DFT results

At the r2SCAN meta-GGA level, Zr2Ir3Pt3 (P63/mmc) shows a −ΔE_rxn for N2 uptake of 1.51 eV per molecule and a gravimetric N2 uptake in the first step of 1.4 %.
According to r2SCAN meta-GGA, YGePo (P-3m1) has a −ΔE_rxn for N2 uptake of 3.71 eV per molecule and a gravimetric N2 uptake in the first step of 1.3 %.
According to r2SCAN meta-GGA, Ca2CuSn2As (R3m) has a −ΔE_rxn for N2 uptake of 0.83 eV per molecule and a gravimetric N2 uptake in the first step of 3.1 %.